Calculated properties

Q: What does DFT-LDA give for HgZnSe₂ (112̄0) (P3m1) (film 4.1 angstroms in thickness) (remark: doubtful: it includes the strain energy of another functional's geometry)?
A: The surface energy is 0.3 J/m².

Q: What does DFT (PBE) give for VNbCN (112̄0) (P3m1) (film 7.2 angstroms in thickness) (remark: doubtful: it includes the strain energy of another functional's geometry)?
A: The surface energy is 2.8 J/m².